Simulation summary

Compound & Space group & Functional & Formation enthalpy [eV per atom] \\
\hline
Nb₄WC₂N₃ & P6̄m2, hexagonal & PBEsol & -0.91 \\